* (OH + H)/Si(100)-(2×1) (one pair per dimer, all OH on one side of the row), C atom (in a molecule with no bond to the surface; bonded to 3 H and O) of intact adsorbed SiMe3(OMe), coverage 0.85 per nm²: PBEsol ΔSCF on r2SCAN+rVV10 geometries (remark: its lab check passed, but had no case like this; the surface is metastable, as it has a lower form) binding energy E_b of the carbon 1s level with respect to the vacuum level of the surface without adsorbates (calibrated to one measured line) 291.72 eV
* monoclinic ZrO2 in P21/c, Al on Zr's site next to Al on Zr's site, charge -2, atom: O with 1 Al at 1.92 Å and 2 Zr at 2.13 to 2.16 Å, 1.9 Å from the defect: HSE06 ΔSCF on r2SCAN geometries (remark: such values missed their lab check) oxygen 1s core-electron binding energy minus its value at the same site in the defect-free lattice -0.97 eV, O 1s BE shift referenced to the mean over O sites in the pristine host -0.72 eV